First-principles data

InSbTe₂ (space group R3m, No. 160), (112̄0) face, 8.6 Å thick layer by sX-LDA => ionization potential 4.73 eV
ScZr₂Rh₄Zn (space group R3̄m, No. 166), (112̄0) face, 11.2 Å thick layer by vdW-DF-cx => work function 3.76 eV
Hf2Zr2S5Te3 (space group Pm), sheet, 2 layers by HSE06+D3(BJ) => work function 5.07 eV
Mn₂FeNi (space group I4̄m2, No. 119), (100) face, 5.2 Å thick layer by r2SCAN => net magnetic moment 2.97 μB per atom
Ca₆HfSe₂S₆ (space group Fm3̄m, No. 225) by PET-OMAD-S (machine-learned potential) => energy of mixing from Ca6HfS8 and Ca6HfSe8 in the Fm-3m structure 11.52 meV/atom, Poisson's ratio (Hill average) 0.248, longitudinal speed of sound in a polycrystal 5.138 km/s, transverse speed of sound in a polycrystal 2.973 km/s, elastic Debye temperature 339.5 K
HfZr₂Ag, film with its surfaces parallel to the (110) planes, thickness ~9 Å, Ti replacing the outermost Zr atoms by HSE06 => work function 3.38 eV
Y₈CTe₃S₃ (space group R3̄m, No. 166) by r2SCAN => lattice constant a 7.984 Å, lattice constant c 20.98 Å
Ga5N2PAs2 (space group R3m) by r2SCAN (remark: without LO-TO splitting) => highest zone-center phonon frequency 624 cm⁻¹